First-principles data

With ωB97X-D3(BJ), we obtain for the transition state of the gas-phase reaction Hf(CH3O)3Cp + SiH3OH → Hf(OSiH3)(CH3O)3 + CpH (singlet path; second reactant: a molecular model of a lone silanol, in its smallest model; surface modeled: silica) an absolute value of the imaginary frequency of 1180 cm^-1 and a Hirshfeld fragment charge (first reactant) of 0.09 e.
Calculations on the transition state of the gas-phase oxidative addition Ru(dmbd)(CO)2 + Si2H6 → Ru(SiH3)2(dmbd)(CO)2 (singlet path; dmbd: 2,3-dimethylbutadiene) with ωB97X-D3(BJ) yield an absolute value of the imaginary frequency of 344 cm^-1 and a Hirshfeld fragment charge (first reactant) of 0.07 e.
Calculations on the transition state of the gas-phase reaction Ru(C2H5)Cp(CO) + Si(OH)(CH3)(OSiH3)2 → RuH(OSi(CH3)(OSiH3)2)(C2H5)Cp(CO) (singlet path; second reactant: a molecular model of a silanol beside a methyl; surface modeled: a low-k organosilicate) with ωB97X-D3(BJ) yield an absolute value of the imaginary frequency of 1113 cm^-1 and a Hirshfeld fragment charge (first reactant) of 0.27 e.
Calculations on the transition state of the gas-phase protolysis Ti(N(CH3)2)4 + CH3OH → Ti(N(CH3)2)3(CH3O) + HN(CH3)2 (singlet path) with ωB97X-D3(BJ) yield an absolute value of the imaginary frequency of 530 cm^-1 and a Hirshfeld fragment charge (first reactant) of -0.01 e.
With ωB97X-D3(BJ), we obtain for the transition state for the oxidative addition reaction RhCl(PF3)2 + HCl → RhHCl2(PF3)2 in the gas phase (via the spin-singlet route) an absolute value of the imaginary frequency of 811 cm^-1 and a Hirshfeld fragment charge (first reactant) of 0.10 e.
Calculations on the transition state of the gas-phase reaction MoOCl4 + Si(NH2)(OSiH3)3 → Mo(NHSi(OSiH3)3)(OH)Cl4 (singlet path; second reactant: a molecular model of an amino group on oxide; surface modeled: silicon oxynitride) with ωB97X-V yield an absolute value of the imaginary frequency of 1039 cm^-1 and a Hirshfeld fragment charge (first reactant) of 0.07 e.
With ωB97X-D3(BJ), we obtain for the transition state of the gas-phase protolysis Cu(iPr-amd) + CH3OH → Cu(CH3O) + HiPr-amd (singlet path; HiPr-amd: N,N'-diisopropylacetamidine, iPr-amd: N,N'-diisopropylacetamidinate) an absolute value of the imaginary frequency of 538 cm^-1 and a Hirshfeld fragment charge (first reactant) of 0.11 e.
Calculations on the transition state for gas-phase ligand exchange between TiCl$_4$ and Al(CH$_3$)$_3$ to give Ti(CH$_3$)Cl$_3$ and Al(CH$_3$)$_2$Cl (singlet path, step 2 of 2) with ωB97X-D3(BJ) yield an absolute value of the imaginary frequency of 61 cm^-1 and a Hirshfeld fragment charge (first reactant) of -0.15 e.
Calculations on the gas-phase protonolysis TS for Pt(CH$_3$)$_2$(CO)$_2$ + HCl → Pt(CH$_3$)Cl(CO)$_2$ + CH$_4$ (singlet path) with ωB97X-D3(BJ) yield an absolute value of the imaginary frequency of 1036 cm^-1, a r_Pt–H (extra reactant–reactant bond) of 1.94 Å, a MBO of the extra Pt–H bond between the two reactants of 0.14 and a Hirshfeld fragment charge (first reactant) of 0.37 e.
Calculations on the transition state for gas-phase ligand exchange between CrO$_2$Cl$_2$ and Al(CH$_3$)$_3$ to give CrO$_2$(CH$_3$)Cl and Al(CH$_3$)$_2$Cl (singlet path) with ωB97X-D3(BJ) yield an absolute value of the imaginary frequency of 112 cm^-1, a r_O–Al (extra reactant–reactant bond) of 2.00 Å, a MBO of the extra O–Al bond between the two reactants of 0.40 and a Hirshfeld fragment charge (first reactant) of 0.10 e.
Calculations on the transition state for gas-phase ligand exchange between WOCl$_4$ and Zn(C$_2$H$_5$)$_2$ to give WO(C$_2$H$_5$)Cl$_3$ and Zn(C$_2$H$_5$)Cl (singlet path) with ωB97X-V yield an absolute value of the imaginary frequency of 41 cm^-1, a r_Cl–Zn (extra reactant–reactant bond) of 2.51 Å, a MBO of the extra Cl–Zn bond between the two reactants of 0.30 and a Hirshfeld fragment charge (first reactant) of -0.03 e.
With ωB97X-D3(BJ), we obtain for the transition state of the gas-phase ligand exchange TaCl5 + SiH2I2 → TaCl4I + SiH2ClI (singlet path) an absolute value of the imaginary frequency of 118 cm^-1 and a Hirshfeld fragment charge (first reactant) of -0.03 e.
Calculations on the transition state of the gas-phase oxygen transfer Ir(MeCp) + N2O → IrO(MeCp) + N2 (triplet path) with ωB97X-D3(BJ) yield an absolute value of the imaginary frequency of 500 cm^-1, an Ir–N bond length for the shorter additional bond between the two reactants of 2.17 Å, a Mayer BO (Ir-N, shorter additional reactant–reactant bond) of 0.49, an Ir–N bond length for the longer additional bond between the two reactants of 2.49 Å, a bond order (Mayer) of the longer extra iridium–nitrogen bond joining the two reactants of 0.13 and a Hirshfeld fragment charge (first reactant) of 0.28 e.
Calculations on the activated complex of the gas-phase reaction in which Si$_2$H$_6$ silylates Rh(CH$_2$CHCH$_2$)$_3$ to yield Rh(CH$_2$CHCH$_2$)$_2$(SiH$_3$) and SiH$_3$CH$_2$CHCH$_2$ (singlet path) with ωB97X-D3(BJ) yield an absolute value of the imaginary frequency of 134 cm^-1, a r_Rh–Si (extra reactant–reactant bond) of 2.66 Å, a MBO of the extra Rh–Si bond between the two reactants of 0.35 and a Hirshfeld fragment charge (first reactant) of 0.14 e.
Calculations on the transition state of the gas-phase reaction NH3 + SiF(OSiH3)3 → HF + Si(NH2)(OSiH3)3 (singlet path; second reactant: a molecular model of a fluoride; surface modeled: silica) with ωB97X-D3(BJ) yield an absolute value of the imaginary frequency of 220 cm^-1 and a Hirshfeld fragment charge (first reactant) of 0.35 e.
Calculations on the transition state of the gas-phase ligand exchange MoO2Cl2 + SiH3N(CH3)2 → MoO2(N(CH3)2)Cl + SiH3Cl (singlet path) with ωB97X-D3(BJ) yield an absolute value of the imaginary frequency of 72 cm^-1 and a Hirshfeld fragment charge (first reactant) of -0.04 e.
Calculations on the transition state of the gas-phase oxidative addition Pt(CH2CHCH2)2 + NH3 → PtH(CH2CHCH2)2(NH2) (singlet path) with ωB97X-D3(BJ) yield an absolute value of the imaginary frequency of 697 cm^-1 and a Hirshfeld fragment charge (first reactant) of 0.11 e.
With ωB97X-D3(BJ), we obtain for the saddle point of the gas-phase C$_6$H$_5$NH$_2$ + c-(OSiH$_2$OSiH$_2$OSiH$_2$) → C$_6$H$_5$NHSiH$_2$OSiH$_2$OSiH$_2$OH reaction (singlet path; second reactant: a molecular model of a siloxane ring of three Si; surface modeled: silica) an absolute value of the imaginary frequency of 246 cm^-1 and a Hirshfeld fragment charge (first reactant) of 0.33 e.
With ωB97X-D3(BJ), we obtain for the transition state of the gas-phase abstraction Ru(PhEt)(chd) + OH → Ru(cyclo[C(CHCH3)CHCHCHCHCH])(chd) + H2O (doublet path; PhEt: ethylbenzene, chd: 1,3-cyclohexadiene) an absolute value of the imaginary frequency of 1516 cm^-1, a r_Ru–O (extra reactant–reactant bond) of 2.14 Å, a MBO of the extra Ru–O bond between the two reactants of 0.44, a Hirshfeld fragment charge (first reactant) of 0.15 e and a net unpaired spin population on the atoms from the first reactant of 0.94.
Calculations on the transition state of the gas-phase ligand exchange Ir(acac)(CO)2 + Al(CH3)2Cl → IrCl(CO)2 + Al(acac)(CH3)2 (singlet path, step 1 of 2; acac: acetylacetonate) with ωB97X-D3(BJ) yield an absolute value of the imaginary frequency of 66 cm^-1 and a Hirshfeld fragment charge (first reactant) of 0.19 e.
With ωB97X-D3(BJ), we obtain for the transition state of the gas-phase abstraction Ir(MeCp)(cod) + CH3 → Ir(cyclo[C(CH2)CHCHCHCH])(cod) + CH4 (doublet path; cod: 1,5-cyclooctadiene) an absolute value of the imaginary frequency of 1812 cm^-1, a Hirshfeld fragment charge (first reactant) of 0.01 e and a net unpaired spin population on the atoms from the first reactant of 0.48.
Calculations on the saddle point of the gas-phase MoO$_2$Br$_2$ + c-(NHSiH$_2$NHSiH$_2$) → MoO$_2$(NHSiH$_2$NHSiH$_2$Br)Br reaction (singlet path; second reactant: a molecular model of a silazane ring of two Si; surface modeled: silicon nitride) with ωB97X-D3(BJ) yield an absolute value of the imaginary frequency of 47 cm^-1 and a Hirshfeld fragment charge (first reactant) of -0.01 e.
Calculations on the gas-phase transition structure for abstraction by H from GaF$_3$, forming GaF$_2$ and HF (doublet path) with ωB97X-D3(BJ) yield an absolute value of the imaginary frequency of 848 cm^-1, a r_Ga–H (extra reactant–reactant bond) of 1.78 Å, a MBO of the extra Ga–H bond between the two reactants of 0.54, a Hirshfeld fragment charge (first reactant) of -0.09 e and a net unpaired spin population on the atoms from the first reactant of 0.70.
With ωB97X-D3(BJ), we obtain for the activated complex of the gas-phase reaction in which Si$_2$Cl$_6$ silylates AlH(CH$_3$)$_2$ to yield AlH(SiCl$_3$)(CH$_3$) and SiCl$_3$CH$_3$ (singlet path) an absolute value of the imaginary frequency of 86 cm^-1, a r_Al–Cl (extra reactant–reactant bond) of 2.38 Å, a MBO of the extra Al–Cl bond between the two reactants of 0.51, a r_Al–Si (extra reactant–reactant bond) of 2.92 Å, a MBO of the extra Al–Si bond between the two reactants of 0.15 and a Hirshfeld fragment charge (first reactant) of 0.11 e.
With ωB97X-D3(BJ), we obtain for the transition state of the gas-phase ligand exchange SiBr4 + SiH3N(CH3)2 → SiBr3N(CH3)2 + SiH3Br (singlet path) an absolute value of the imaginary frequency of 210 cm^-1 and a Hirshfeld fragment charge (first reactant) of -0.14 e.
With ωB97X-D3(BJ), we obtain for the transition state of the gas-phase abstraction Rh(C2H4)2(acac) + H → Rh(CH3C(O)CHC(CH2)O)(C2H4)2 + H2 (doublet path; acac: acetylacetonate) an absolute value of the imaginary frequency of 1484 cm^-1, a Hirshfeld fragment charge (first reactant) of 0.01 e and a net unpaired spin population on the atoms from the first reactant of 0.55.
Calculations on the transition state of the gas-phase protolysis WH2Cp2 + N2H4 → WH(NH2NH)Cp2 + H2 (singlet path) with ωB97X-D3(BJ) yield an absolute value of the imaginary frequency of 637 cm^-1, a r_W–H (extra reactant–reactant bond) of 2.45 Å, a MBO of the extra W–H bond between the two reactants of 0.13 and a Hirshfeld fragment charge (first reactant) of -0.11 e.
Calculations on the transition state of the gas-phase reaction HfCpCl3 + B(OH)(OSiH3)2 → Hf(OB(OSiH3)2)CpCl2 + HCl (singlet path; second reactant: a molecular model of boron's hydroxyl; surface modeled: silica) with ωB97X-D3(BJ) yield an absolute value of the imaginary frequency of 305 cm^-1 and a Hirshfeld fragment charge (first reactant) of 0.10 e.
Calculations on the transition state of the gas-phase reaction Mo(MeCp)(CO)(NO) + Si(OH)2(OSiH3)2 → MoH(OSi(OH)(OSiH3)2)(MeCp)(CO)(NO) (singlet path; second reactant: a molecular model of a geminal silanol; surface modeled: silica) with ωB97X-D3(BJ) yield an absolute value of the imaginary frequency of 1334 cm^-1, a r_C–H (extra reactant–reactant bond) of 1.74 Å, a MBO of the extra C–H bond between the two reactants of 0.21 and a Hirshfeld fragment charge (first reactant) of 0.20 e.
With ωB97X-D3(BJ), we obtain for the transition state of the gas-phase reaction Mo(CO)5 + Si(OH)(CH3)(OSiH3)2 → MoH(OSi(CH3)(OSiH3)2)(CO)5 (singlet path; second reactant: a molecular model of a silanol beside a methyl; surface modeled: a low-k organosilicate) an absolute value of the imaginary frequency of 1191 cm^-1, a r_C–H (extra reactant–reactant bond) of 1.67 Å, a MBO of the extra C–H bond between the two reactants of 0.21 and a Hirshfeld fragment charge (first reactant) of 0.30 e.
With ωB97X-D3(BJ), we obtain for the transition state of the gas-phase ligand exchange TiBr4 + SiH2Cl2 → TiBr3Cl + SiH2BrCl (singlet path) an absolute value of the imaginary frequency of 133 cm^-1 and a Hirshfeld fragment charge (first reactant) of 0.02 e.
With ωB97X-D3(BJ), we obtain for the transition state for gas-phase ligand exchange between TaI$_5$ and Si$_2$H$_6$ to give TaHI$_4$ and SiH$_3$SiH$_2$I (singlet path) an absolute value of the imaginary frequency of 145 cm^-1, a r_Ta–Si (extra reactant–reactant bond) of 3.34 Å, a MBO of the extra Ta–Si bond between the two reactants of 0.18 and a Hirshfeld fragment charge (first reactant) of 0.07 e.